Computed values

Compound  Symmetry  Case  Theory  Remark  Relative energy taking the P4/mmm atomic ordering with 100% unlike-species pairs as zero [meV per atom]
tetragonal MgRh4TiZn2  P4/mmm  P4/mmm configuration, 33% heteroatomic pairs  r²SCAN+SOC  doubtful: it includes the strain energy of another functional's geometry  9.533
TiNi4Zn2Ge  Immm  -  HSE06 hybrid DFT  doubtful: it includes the strain energy of another functional's geometry  -25.88
Nb2Co4AlGa  P4/mmm  P4/mmm order with 67% unlike pairs  PET-OMat-S (machine-learned potential)  -  144.0